Calculated properties

rVV10 gives a sheet of CBiO3 (space group R-3m) (2 layers) an electron affinity (EA) of 3.49 eV. PET-OMat-S (machine-learned potential) predicts that Ti3Mo2Rh (space group P4/mmm) has a volume of 15.5 Å3/atom. PET-OMat-S (machine-learned potential) predicts that Sb at the S position (site 2 of 3) in Ge$_{8}$S$_{3}$Se$_{5}$ (space group Pm) (substitution level 1/6) (remark: doubtful: it includes the strain energy of another functional's geometry) has a substitution energy of 1.22 eV. PBEsol predicts that In at the Zn position (site 4 of 6) in AgZn$_{3}$GaS$_{5}$ (space group P1) (substitution level 1/12) (remark: doubtful: the moment doesn't fit the electron count, so bands are partly filled on this k-mesh) has a net μ$_{spin}$ per cell of 0.889 μ_B and a largest on-site spin moment of 0.191 μ_B. PBEsol predicts that the (001) face of CoPt$_{2}$ (space group Cmcm) (3.8 Å thin film) has an average nearest-neighbor distance ⟨d$_{NN}$⟩ of 2.489 Å, a slab thickness d between the centres of the outermost atoms of 1.898 Å and a closest atom–atom distance of 2.385 Å. r²SCAN predicts that Ti at the Nb position in Nb$_{2}$MoCo (space group Fm$\bar{3}$m) (substitution level 1/16) has a density of states within about 0.4 eV of the Fermi energy of 0.631 states/eV per atom, a near-E$_{F}$ spin polarization of 31.99 %, a net μ$_{spin}$ per cell of 9.053 μ_B and a largest on-site spin moment of 1.483 μ_B. r2SCAN+D3(BJ)-ATM predicts that Ag$_{2}$S$_{3}$ (space group Fdd2) has a volume of 22.6 Å3/atom. DD-r2SCANH predicts that neutral Zn on the Mg site (site 1 of 2) in Mg$_{2}$Cd$_{3}$Zn$_{3}$O$_{8}$ (space group Pm) (32-atom supercell) has a calculated largest E$_{g}$ near the Fermi energy of 2.776 eV and a calculated HOMO-LUMO gap of 2.776 eV. PBEsol+D3(BJ) gives neutral In on the Ag site (5-fold site) in La$_{2}$Ag$_{3}$Zn$_{4}$In (space group P$\bar{4}$m2) (30-atom supercell) a density of states within about 0.4 eV of the Fermi energy of 0.674 states/eV per atom. r²SCAN gives Au at the Rh position in Mg$_{2}$NbRh$_{4}$In (space group P4/mmm) (substitution level 1/16) a density of states within about 0.4 eV of the Fermi energy of 0.427 states/eV per atom. r²SCAN predicts that Cl at the Br position (next to 3 Mn) in a sheet of PbMn$_{2}$Br$_{6}$ (substitution level 1/18) has a net μ$_{spin}$ per cell of 30 μ_B and a largest on-site spin moment of 4.622 μ_B. r²SCAN predicts that a neutral Au vacancy (site 1 of 3) in Au5Zn4Ge (space group P4/mmm) (40-atom cell, from the pure elements) has a defect formation energy of 0.44 eV. r²SCAN predicts that neutral La on the Pt site in LaPt (space group Cmcm) (24-atom supercell) has a mean outward displacement of first-shell atoms from the defect site of 0.115 Å and a maximum displacement of a host atom from its unrelaxed position of 0.278 Å. PBEsol predicts that Ta$_{4}$AgAu (space group P1) (remark: doubtful: it relaxed to a cell whose proportions differ from the given one's by over 8%) has a density of states within about 0.4 eV of the Fermi energy of 0.808 states/eV per atom and an E$_{mix}$ (ref. Ta$_{2}$Au and Ta$_{2}$Ag, both C2/m) of -1.717 meV atom⁻¹. GAM predicts that the (001) face of ScZrGe (space group P4/nmm) (22.5 Å thin film) has an electron work function of 3.14 eV. LDA predicts that ZrTeSe4 (space group P2/m) has a strong optical absorption onset E$_{onset}$ at 10 μm⁻¹ of 1.192 eV, a R(589 nm) of 46.83 %, a n(589 nm) of 3.704, a 589 nm extinction coefficient of 2.395, a n(193 nm) of 1.286 and a 193 nm extinction coefficient of 1.674. r2SCAN+SOC predicts that the (11$\bar{2}$0) face of TaMoSi$_{2}$C$_{4}$ (space group P3m1) (7.8 Å thin film) (remark: doubtful: it includes the strain energy of another functional's geometry) has a surface energy σ of 2.15 J/m². LDA gives a neutral Si vacancy defect (site 4 of 4) in Nb$_{4}$IrPd$_{3}$Si$_{4}$ (space group Pm) (24-atom supercell) a density of states within about 0.4 eV of the Fermi energy of 0.564 states/eV per atom. r2SCAN+SOC predicts that the (100) face of CsCdInP$_{2}$ (space group C2/m) (20.5 Å thin film) has a surface energy σ of 0.29 J/m². r²SCAN predicts that the (10-10) surface of TaRuCo (space group P63/mmc) (10.9 Å film) has a density of states within about 0.2 eV of the Fermi energy of 0.502 states/eV per atom, a near-E$_{F}$ spin polarization of -15.39 % and a largest on-site spin moment of 1.436 μ_B. v2-sregTM predicts that the (110) face of Hf$_{3}$Mn$_{2}$Ag (space group P4/mmm) (8.8 Å thin film) has an electron work function of 4.25 eV. rMS-RPBEl predicts that PtSnSe (space group Pca21) (remark: doubtful: it includes the strain energy of another functional's geometry) has an E$_{f}$ of -0.53 eV atom⁻¹. SG4 predicts that a neutral Ta vacancy (site 1 of 2) in HfTa2V3C6 (space group P4mm) (48-atom cell) has a density of states within about 0.4 eV of the Fermi energy of 0.402 states/eV per atom. PBE0 gives Bi$_{2}$Se$_{3}$O$_{10}$ (space group C2/c) a calculated largest E$_{g}$ near the Fermi energy of 5.730 eV and a calculated HOMO-LUMO gap of 5.730 eV.